## Na6InSn2 in R-3m
DFT (r2SCAN) results
closest In–Sn contact distance: 2.78 Å
closest Na–Sn contact distance: 3.15 Å
d_NN(Na–Na): 3.16 Å

## Pd8STe2 in C2/m, no. 12
DFT (r2SCAN) results
closest Pd–S contact distance: 2.50 Å
closest Pd–Te contact distance: 2.60 Å

## La2PtRhSi4 in Amm2, no. 38
DFT (r2SCAN) results
d_NN(Si–Si): 2.42 Å
closest Pt–Si contact distance: 2.43 Å
closest Rh–Si contact distance: 2.43 Å
closest La–Si contact distance: 3.18 Å

## Fe4Hf5Ir in P4/mmm, no. 123
DFT (r2SCAN) results
closest Hf–Fe contact distance: 2.69 Å
closest Hf–Ir contact distance: 2.82 Å